[DFT-r2SCAN] Ti4MoN5 (space group C2/m, No. 12), substitutional C on the N site (C_N) (next to 2 Mo and 4 Ti), 1 out of 15 (remark: doubtful: it includes the strain energy of another functional's geometry): substitution energy = 1.2 eV
[DFT-PBEsol] Ge5Si3 (space group P1, No. 1), substitutional In on the Si site (In_Si) (site 3 of 3), 1 out of 12: substitution energy = 0.8 eV
[PBE+D3(BJ)] BaAgBi (space group P63/mmc), Rb substituting for Ba, 1 in 8 (remark: doubtful: it includes the strain energy of another functional's geometry): substitution energy = 1.7 eV
[PET-OMAD-S+D3(BJ) (machine-learned potential)] WMoSe2Te2 (space group P3m1, No. 156), substitutional I on the Se site (I_Se) (next to 3 W), 1 out of 8: substitution energy = 1.0 eV
[DFT-r2SCAN] BaSrZr2O6 (space group I-42m, No. 121), substitutional Nb on the Zr site (Nb_Zr), 1 out of 8: substitution energy = 2.9 eV
[DFT-r2SCAN] MoSiC2 (space group P3m1, No. 156), substitutional P on the C site (P_C) (site 4 of 6), 1 out of 24 (remark: doubtful: it includes the strain energy of another functional's geometry): substitution energy = -0.9 eV
[DFT-r2SCAN] CaLa2S4 (space group I-42d, No. 122), substitutional Y on the Ca site (Y_Ca), 1 out of 4 (remark: doubtful): substitution energy = 0.6 eV
[DFT-r2SCAN] ZrTiSi4 (space group Amm2, No. 38), substitutional Ni on the Si site (Ni_Si) (site 4 of 4), 1 out of 20: substitution energy = -0.1 eV